DFT results

PtAuSnGe7 (space group P1)
functional: GGA-PBEsol
mean Ge–neighbor distance (4 nearest neighbors): 2.654 Å

CdSnGe2O7 (space group C2)
functional: r²SCAN
mean Ge–neighbor distance (4 nearest neighbors): 1.754 Å

GeSiO4 (space group P2)
functional: r²SCAN
mean Ge–neighbor distance (4 nearest neighbors): 1.737 Å

GeC2Si3N8 (space group Pm)
functional: r²SCAN
mean Ge–neighbor distance (4 nearest neighbors): 1.829 Å
mean C–neighbor distance (4 nearest neighbors): 1.545 Å

Si2GeO6 (space group C222)
functional: LDA
mean Ge–neighbor distance (4 nearest neighbors): 1.720 Å

GeSi2N4 (space group Cc)
functional: GGA-PBEsol
mean Ge–neighbor distance (4 nearest neighbors): 1.834 Å

SnGeSi2O8 (space group C2)
functional: r²SCAN
mean Ge–neighbor distance (4 nearest neighbors): 1.738 Å
mean Sn–neighbor distance (4 nearest neighbors): 1.941 Å

Zn2SiGeN4 (space group Pc)
functional: LDA
mean Ge–neighbor distance (4 nearest neighbors): 1.850 Å
mean Si–neighbor distance (4 nearest neighbors): 1.745 Å

SnGeCSi2 (space group Cm)
functional: r²SCAN
mean Ge–neighbor distance (4 nearest neighbors): 2.283 Å
mean C–neighbor distance (4 nearest neighbors): 2.060 Å

Ti2GeO6 (space group C222)
functional: GGA-PBE
remark: doubtful
mean Ge–neighbor distance (4 nearest neighbors): 1.757 Å